Calculated properties

Within ωB97M-V//ωB97X-D3(BJ), the gas-phase DEA channel Si(NH$_{3}$) + e⁻ → Si⁻ + NH$_{3}$ (remark: not checked against measurements) is found to have a thermochemical threshold energy at 0 K of -0.38 eV.

Al$_{0.67}$Sc$_{0.33}$N:B (16.7 cat%), layered hexagonal structure with the layers fixed flat (epitaxially strained to the (0001) plane of the wurtzite phase at 0% biaxial strain, single Al$_{24}$Sc$_{16}$B$_{8}$N$_{48}$ SQS) was studied in r2SCAN+rVV10 (remark: not checked against measurements), where its lattice constant a equals 3.218 Å and its lattice constant c equals 4.728 Å.